Within GGA-PBE, LiMg2Pt in Fm-3m is found to have a calculated band gap of 0.00 eV.
Within LDA, In2 Mn1 O6 Ti1 in No. 187 (-3% uniaxial deformation along [11$\bar{2}$0]) is found to have a volume of 11.3 Å³/atom.
Within r2SCAN+rVV10, FeNbS4 in P-6m2 (spins ferromagnetic) is found to have a density of states within about 0.2 eV of the Fermi level of 0.590 states/eV per atom, a spin polarisation near the Fermi level of 11.00 % and a largest spin moment on one atom of 2.212 μB.
Within GGA-PBEsol, niobia in No. 59 (under biaxial strain of -1% in the (010) plane) is found to have a longest distance from O to its first shell of neighbours of 2.211 Å and a strain normal to the (010) plane of 0.873 %.
Within MACE-MPA-0 (machine-learned potential), CoNiAl2 in Imm2 is found to have a bulk modulus of 178 GPa.
Within GGA-PBE, rhombohedral potassium niobium oxide in No. 160 is found to have a calculated smallest direct gap of 3.356 eV.
Within LDA, tetragonal perovskite barium titanium oxide is found to have a calculated smallest direct gap of 2.087 eV. Experimentally, it has a smallest direct gap of 3.05 eV (tetragonal, single crystal, 298 K, from k^2 extrapolation, optical absorption edge).
An ultrathin sheet of S3 Se1 W2 (uniaxial strain of +1% in the sheet plane, transverse to the shortest primitive vector) was studied in GGA-PBEsol, where its lattice constant a equals 3.170 Å, its lattice constant b equals 5.551 Å, its mean distance to the nearest neighbour equals 2.420 Å, its height between the outermost atoms equals 3.280 Å, its shortest distance from S to its first shell of neighbours equals 2.398 Å and its longest distance from S to its first shell of neighbours equals 2.410 Å.